First-principles data

Calculations on a Ga atom (bonded to 4 O at 1.84 to 1.87 Å) in a-InGaZnO4 cooled at a rate of 3 × 10¹² K/s (no defects, quench #4) with r²SCAN (remark: such values missed their lab check; a learned potential made the glass) yield a quadrupole interaction constant C_Q of the ⁷¹Ga nucleus of 16.6 MHz and an asymmetry ηQ of the quadrupole coupling tensor of 0.55.